DFT results

YScInN3 (#12); DFT-PBEsol; mean electron effective mass: 0.38 m_e
CuInBr4 (C2/m); PBE+D3(BJ); mean electron effective mass: 0.39 m_e
hexagonal dilithium peroxide (#194); DFT-r2SCAN; mean electron effective mass: 0.89 m_e
disilicon dinitride oxide (#44); DFT-r2SCAN; mean electron effective mass: 0.48 m_e
K2NaYF6 (#225); DFT-PBE; mean electron effective mass: 0.56 m_e
LaLuAl2O6 (#155), uniaxially strained by +2% along [0001]; DFT-PBEsol; mean electron effective mass: 1.55 m_e
HfP2S6 (Fdd2); DFT-r2SCAN (remark: doubtful); mean electron effective mass: 1.84 m_e
Ga2AlB3N6 (#38); PBE+D3(BJ); mean electron effective mass: 0.75 m_e